First-principles data

Within r2SCAN+rVV10, glassy Si0.62Sr0.32Al0.06O1.65 (remark: a learned potential made the glass) is found to have a minimum thermal conductivity at 300 K (Cahill-Pohl model) of 0.90 W m-1 K-1, a Cahill–Pohl κ_min in the high-temperature limit of 1.0 W m-1 K-1, a longitudinal elastic wave speed of 5.13 km s⁻¹ and a shear-wave velocity V_S of 2.88 km s⁻¹.
glassy C-Si (50 at.% Si, balance C, 2.539 g/cc) was studied in r2SCAN+rVV10 (remark: a learned potential made the glass; the glass is under strong stress), where its minimum thermal conductivity at 300 K (Cahill-Pohl model) equals 1.5 W m-1 K-1, its Cahill–Pohl κ_min in the high-temperature limit equals 2.3 W m-1 K-1, its longitudinal elastic wave speed equals 9.78 km s⁻¹ and its shear-wave velocity V_S equals 6.39 km s⁻¹.